Calculated properties

HfTi3Si2C6 (P3m1), +0.75% biaxial strain in the (0001) plane | r²SCAN | softest optical mode frequency at q = 0 (negative if unstable) 44.29 cm-1
Sb2ScAlO6 (R3m), +2.25% shear strain between [1-100] and [0001] | r²SCAN | softest optical mode frequency at q = 0 (negative if unstable) 69.66 cm-1 | mean clamped-ion dielectric constant 4.524 | directionally averaged long-wavelength refractive index 2.127